Calculated properties

At the PBE level, ordered Sn0.5Ge0.5N [No. 122] (at 6 GPa) shows a change in volume of -5.734 %.